Calculated properties

- Re2Mo2S3Se2Te3 in Cm: SevenNet-l3i5 (machine-learned potential) (remark: doubtful: it includes the strain energy of another functional's geometry) E_mix (ref. Mo4S3Se2Te3 and Re4S3Se2Te3, both Cm) 7.177 meV per atom